DFT results

B3LYP-D4/C-PCM with no outer waters gives the [Ga(CH3O3S)(H2O)5]2+ cation in aqueous media (octahedral, singlet, ligand bound by 1 sulfuryl O; ligand, in any protonation state: methanesulfonate) a bond length from Ga to the ligand's sulfuryl O of 1.946 Å, a shortest gallium–water bond length of 1.987 angstrom and a d_max(Ga–OH2) of 2.014 angstrom.